Q: What does r2SCAN+rVV10 give for BaZrO3 (100) (Pm-3m) with a Ti5Si4 (001) (P41212) overlayer?
A: The shortest interatomic distance across the interface is 1.87 Å and the interface dipole (ID) is 0.859 eV.

Q: What does r2SCAN+rVV10 give for Pm-3m BaSnO3(110) on Imma SiB3(110)?
A: The W_sep is 2.71 J m⁻², the shortest interatomic distance across the interface is 1.41 Å and the interface dipole (ID) is -0.675 eV.

Task: estimate the RPBE against the same mixture relaxed again result for CuYO3 (space group #57) (compare: mixture).
Answer: energy above the competing-phase mixture (RPBE) -12 meV per atom

Q: What does r2SCAN+rVV10 give for ScTaO4 (010) (P2/c) with a CaSO4 (010) (Cmcm) overlayer, lattice match 2?
A: The W_sep is 0.818 J m⁻², the shortest interatomic distance across the interface is 2.30 Å and the interface dipole (ID) is -0.572 eV.